DFT results

At the ωB97M-V/SMD//B3LYP-D4 level, the aqueous reaction of the HF2⁻ ion with BF2-OSi(OH)3 (a model cluster for borosilicate glass) that breaks the B–O bond (3 additional explicit H₂O, etchant at 1 mol L⁻¹, associative reaction path) (remark: this method missed its lab check; no saddle was found, so a constrained structure stands in for it) shows a Gibbs energy of the first transition state relative to the separated reactants (B-F forms and H transfer, 25 °C) of 6.2 kJ/mol and a Gibbs energy of the second transition state relative to the separated reactants (B-O breaks and 2 H transfers, 25 °C) of 42.1 kJ/mol.